First-principles data

PET-OMAD-S (machine-learned potential) gives In4BN2As3 in R3m (remark: without LO-TO splitting) an ω_max(Γ) of 947 cm⁻¹.
DFT-HSE06 predicts that tetragonal YPt2B2C in I4/mmm (remark: without LO-TO splitting) has an ω_max(Γ) of 1387 cm⁻¹.